DFT results

Pt2Si3Ta, film, in (010) orientation,, ≈9-Å-thick layer, indices in the ordered crystal's lattice basis by HSE06 -> work function 4.1 eV